{"formula": "Mo3S8Ta", "sg": "Imm2", "case": "+3% biaxial strain in the (010) plane", "xc": "r2SCAN+D3(BJ)", "maximum distance from Mo to its first-shell neighbors [angstrom]": 2.436, "(010) out-of-plane strain [%]": -0.894}
{"formula": "Mo2Si6W", "sg": "C222", "case": "-3% biaxial strain in the (001) plane", "xc": "PBE", "maximum distance from Mo to its first-shell neighbors [angstrom]": 2.608, "(001) out-of-plane strain [%]": 2.001}